Simulation summary

Calculations on Sb4(AsO4)(PO4)3 [Cm] with vdW-DF-cx yield a ρ_calc of 4.56 g/cc and a ΔE vs. competing phases of 4 meV/atom.

Calculations on As1 O3 Sc1 [R3c] with DFT-r2SCAN yield a magnetic moment of 0.00 Bohr magnetons per atom.

Calculations on YSb3Se6 [P21/m] with r2SCAN+rVV10 yield an E_form of -0.72 eV atom⁻¹.

With G0W0 with spin-orbit coupling, we obtain for ZnHfN2 [Pna21] a calculated VBM–CBM gap of 3.70 eV.

Calculations on the Ba-Rh-Zn compound BaRh2Zn3 [Cmcm] with r2SCAN+rVV10 yield a cell volume per atom of 19.1 A^3/atom.

Calculations on interstitial Ni in In3Ga5O12 [Ia-3d] with r2SCAN, against HSE06's band edges yield a depth ΔE of the deepest defect level from the closer of Ec and Ev of 1.23 eV.

With DFT-r2SCAN, we obtain for indium dissolved at low concentration in hafnium silicide (Hf3Si2) [P4/mbm] a solution energy of In on the Si site of 0.93 eV, a solution energy of In on the Si site at saturation of 1.08 eV, an In_Si defect relaxation volume ΔV_rel of 10.2 Å³ and an In_Si–vacancy binding energy of 0.32 eV.

Calculations on magnesium dissolved at low concentration in scandium magnesium carbide (Sc15MgC8) [P3m1] with DFT-r2SCAN yield a dissolution energy of the dopant of 0.78 eV, a dopant solution enthalpy ΔH_sol at the solid solubility limit of 0.93 eV, an impurity relaxation volume Ω_rel of -0.9 Å³ and a binding energy E_bind between a dopant atom and a vacancy of 0.35 eV.